First-principles data

Crystal	Symmetry	System	Functional	Shear modulus [GPa]	Young's modulus [GPa]
orthorhombic CeTaN3	Pnma	-	PBE	120.3	307
Lu2PaS4	P2/m	no spin	r²SCAN	47.5	119
hexagonal Ti2Ta	P6/mmm	-	r²SCAN	50	135
tetragonal W5Ge3	I4/mcm	-	r²SCAN	97	257
orthorhombic HfPd	Cmcm	-	PBE	31	86
hexagonal GdNi3Sn2	P6/mmm	-	PBE	37	99
hexagonal GdFe3B2	P6/mmm	-	r²SCAN	79.3	205
cubic Cr6CSb2N	Fm-3m	no spin	PBE	67	182